Simulation summary

orthorhombic Be1 Br1 Cl1 in No. 46 | PBEsol+D3 | volume 23.1 Å³/atom
tetragonal lithium hexafluorotitanate (Li2TiF6) in No. 136, Bi-on-Ti substitution, 1 in 4 | r2SCAN | lattice constant a 4.681 Å | lattice constant c 9.045 Å | mean distance from the doped site to its 6 nearest neighbours 2.123 Å | change in volume per atom 4.436 %
triclinic As2 Ga1 In5 P4 in No. 1, neutral As vacancy (next to 4 In), 24-atom cell | B3LYP (remark: doubtful) | net spin moment of the cell 0.499 μB | largest spin moment on one atom 0.060 μB
trigonal Au1 Cu1 Sn2(11-20) surface in No. 164, 4.2 Å film | PBEsol+D3 | work function 4.41 eV
trigonal B1 Ga1 N2(11-20) surface in No. 156, 8.6 Å film | HSE06@PBE | electron affinity 2.68 eV
tetragonal Al1 Ga1 Ru2(110) surface in No. 123, 6.3 Å film | PBE (remark: doubtful: it includes the strain energy of another functional's geometry) | surface energy 2.00 J/m2
2H-MoTe2 in P63/mmc, sheet, 1 layer | rev-vdW-DF2 | energy of formation -0.17 eV/atom
ScB3O6 in C2, Pb substituting for Sc, 1 in 4 | PBE | substitution energy 7.06 eV